When GaIn4Mg2Ba (space group R-3m) is calculated with r2SCAN, the real part of the dielectric constant at a wavelength of 633 nm is -17 and the Im(ε) at 633 nm is 25.

When Ni3AsSe (space group Pmc21) is calculated with r2SCAN, the real part of the dielectric constant at a wavelength of 633 nm is -4.3 and the Im(ε) at 633 nm is 19.

We ran r2SCAN on In3Y2Si2 (space group C2/m) and found that its real part of the dielectric constant at a wavelength of 633 nm is -2.3 and its Im(ε) at 633 nm is 29.

When Ni2MnCr (space group I-4m2) is calculated with r2SCAN, the real part of the dielectric constant at a wavelength of 633 nm is 8.9 and the Im(ε) at 633 nm is 32.

We ran r2SCAN on Al11PdY (space group C2/m) and found that its real part of the dielectric constant at a wavelength of 633 nm is -27 and its Im(ε) at 633 nm is 29.

We ran r2SCAN on SnIrRuMn (space group F-43m) and found that its real part of the dielectric constant at a wavelength of 633 nm is 6.5 and its Im(ε) at 633 nm is 17.

When Ga4InAu3Ba2 (space group P-4m2) is calculated with r2SCAN, the real part of the dielectric constant at a wavelength of 633 nm is -6.1 and the Im(ε) at 633 nm is 21.

When PdRh2YB (space group P4/mmm) is calculated with r2SCAN, the real part of the dielectric constant at a wavelength of 633 nm is 12 and the Im(ε) at 633 nm is 33.